Calculated properties

HSE06+D3(BJ) run on an S vacancy with added 2 H near the interface of amorphous Al2O3 on monolayer MoS2, 1.5 Å into the monolayer MoS2 from interface 1 (remark: one site in one model; this method missed its lab check) finished: isotropic 95Mo hyperfine parameter at the most spin-polarized atom in charge state -1 = 58.7 MHz